Within r²SCAN, Ir (fcc) sigma-3 (112)[11̄0] symmetric tilt grain boundary containing Al (substituting for Ir 0.5 Å from the boundary plane, one solute atom per 0.72 nm²) (remark: this method missed its lab check) is found to have a segregation energy from a substitutional site in bulk Ir (negative if bound) of 0.02 eV. interfacial Cl in the Ir(111)/Ti-TiN(111) coincidence interface (Ti-terminated TiN) (substituting for Ir 0.4 Å from the interface plane, one solute atom per 1.02 nm², matched at 16:13 surface cells, rotated by 13.9°, TiN strained by 0.8% and 0.8%) was studied in r²SCAN (remark: not checked against measurements; an idealized interface, with no sites tried inside the TiN), where its segregation energy from a substitutional site in bulk Ir (negative if bound) equals -1.33 eV.